- (11-20) trigonal Al₂GaP₃ surface in P3m1, no. 156, 7.7 Å film: WC (remark: doubtful: it includes the strain energy of another functional's geometry) surface energy 0.94 J/m2
- (100) tetragonal WHfO₄ surface in I-4m2, no. 119, 8.1 Å film: vdW-DF-cx (remark: doubtful: it includes the strain energy of another functional's geometry) surface energy 1.21 J/m2
- (110) zircon VGdO₄ surface, 7.7 Å film: DFT-PBE surface energy 0.68 J/m2
- (11-20) rhombohedral Al₄InP₅ surface in R3m, no. 160, 7.8 Å film: DFT (r2SCAN) (remark: doubtful: it includes the strain energy of another functional's geometry) surface energy 0.92 J/m2